Compound & Space group & Method & Result \\
\hline
Ca1 O8 Sr1 W2 & P-1 & HSE06 & magnetization M 0.00 μ_B/atom \\
Ca1 Ga2 S4 Sc4 Si2 Sr1 Y2 & P2$_{1}$/m & r2SCAN & modulus of rigidity (G) 56 GPa; Young's modulus (Y) 137 GPa \\